DFT results

Within RPBE on r2SCAN geometries, gallium diffusion by exchange with a vacancy in RuSi (Pm-3m) (occupying the Ru lattice site, associated with a missing Ru atom) (remark: not checked against measurements; activation energies built on it missed their lab check) is found to have a migration barrier in all three dimensions of 3.23 eV and an energy of the highest solute–vacancy exchange transition state above the lowest-energy solute–vacancy pair of 3.23 eV. Within RPBE, diffusion of the pair of substitutional Ru and a vacancy on Ti sites along the (011) twin boundary in C54 TiSi2 (with a the shortest axis and c the longest) (remark: not checked against measurements; a path might leave an antisite behind) is found to have an Em along [100] of 4.09 eV, a migration barrier along the easiest direction, referenced to bulk of -0.11 eV and a migration barrier in the easiest direction minus the bulk's, plus the segregation energy of -0.42 eV. Ti migration by the vacancy mechanism in RhAl (Pm-3m) (on Rh's site, paired with a vacancy of Rh) was studied in optB86b-vdW on r2SCAN geometries (remark: not checked against measurements; an upper bound; activation energies built on it missed their lab check), where its migration barrier in all three dimensions equals 3.45 eV and its energy of the highest solute–vacancy exchange transition state above the lowest-energy solute–vacancy pair equals 2.34 eV. Within optB86b-vdW on r2SCAN geometries, lithium diffusion by exchange with a vacancy in Ni2Al3 (P-3m1) (occupying the Ni lattice site, associated with a missing Ni atom) (remark: not checked against measurements; the whole cell distorts, so it may depend on the cell's size; activation energies built on it missed their lab check) is found to have a migration barrier in all three dimensions of 2.40 eV and an energy of the highest solute–vacancy exchange transition state above the lowest-energy solute–vacancy pair of 1.38 eV.